Computed values

Q: What does r2SCAN ΔSCF on r2SCAN+rVV10 geometries give for a surface Ta atom (bonded to 5 N, and to Si of the adsorbate; 0.6 Å below the adsorbate-free surface's top heavy atom) beside reacted SiHCl3 (split into Cl2HSi (on Ta) and Cl (on Ta)) on structurally distorted (100)-oriented cubic TaN with a bare surface (coverage 0.65 per nm²) (remark: its lab check passed, but had no case like this; the thin slab distorts; the surface is metastable, as it has a lower form; the slab is probably too thin, so it may be 0.4 eV off; its calibration, in a metal, may not carry over; other products may be lower)?
A: The Ta 4f7/2 core-level binding energy relative to EF (calibrated against one experimental peak) is 23.62 eV.